DFT results

Q: What does DFT-r2SCAN give for YBiAl2O6 in Pmc21?
A: The volume per atom is 10.5 Å³/atom.

Q: What does DFT-r2SCAN give for O7PSm3 in P21/c, #14?
A: The volume per atom is 15.9 Å³/atom.

Q: What does r²SCAN+U give for Ba8Fe7GaSi4O28 in P1?
A: The volume per atom is 15.8 Å³/atom.

Q: What does DFT-r2SCAN give for As2Ni4Sc in P42/mnm, #136?
A: The volume per atom is 13.1 Å³/atom.

Task: estimate the DFT-r2SCAN result for B6MgV2 in P6/mmm, #191.
Answer: volume per atom 8.3 Å³/atom

Task: estimate the DFT-r2SCAN result for YCuSn in P63mc.
Answer: volume per atom 21.5 Å³/atom

Q: What does DFT-r2SCAN give for CaCo2GeO6 in C2/m?
A: The volume per atom is 11.3 Å³/atom.

Task: estimate the r²SCAN+U result for Li2Mn5O10 in P-1.
Answer: volume per atom 10.3 Å³/atom

Task: estimate the r²SCAN+U result for OSTi in P213, #198.
Answer: volume per atom 13.3 Å³/atom

Q: What does DFT-HSE06 give for Na2CaNb4O8 in P2/c?
A: The volume per atom is 11.6 Å³/atom.

Task: estimate the DFT-r2SCAN result for OPb3Sr in P4/nmm, #129.
Answer: volume per atom 26.2 Å³/atom

Q: What does r²SCAN+rVV10 give for Bi3NaS4 in Pm-3m, #221?
A: The volume per atom is 24.2 Å³/atom.

Q: What does r²SCAN+rVV10 give for BNa6O8P3 in Imm2, #44?
A: The volume per atom is 13.7 Å³/atom.

Q: What does HSEsol give for AlAs3Te6 in Cm, #8?
A: The volume per atom is 27.9 Å³/atom.

Task: estimate the r²SCAN+rVV10 result for K2LiCoH6 in Fm-3m.
Answer: volume per atom 10.9 Å³/atom

Task: estimate the DFT-r2SCAN result for V2Mn3Fe4Si3 in P-3m1.
Answer: volume per atom 10.8 Å³/atom